crystal & case & method & remark & isotropic ¹¹B hyperfine coupling a [MHz] & axial ¹¹B hyperfine coupling b (A∥ = a + 2b) [MHz] & quadrupole coupling eQVzz/h of ¹¹B [MHz] & net spin on the atom (in its Voronoi cell) [electrons] \\
\hline
cubic boron nitride & H at an interstitial site adjacent to O on the N site, charge +1, spin 1/2, about C3v symmetry, nucleus: B with 4 N at 1.54 to 1.57 Å, 3.32 Å from the atom with the most spin, mean of 3 alike & DD-PBE0 on HSE06 geometries & this charge is never the stable one & 14.7 & 1.90 & -0.31 & 0.017 \\